First-principles data

- tetragonal ordered Mg0.5Zn0.5Ga3 in P4/mmm, aluminum on the gallium site (Al_Ga) (next to 8 Ga, 2 Mg and 2 Zn), sublattice concentration 1/24: HSE density of states within about 0.4 eV of the Fermi level 0.331 states/eV per atom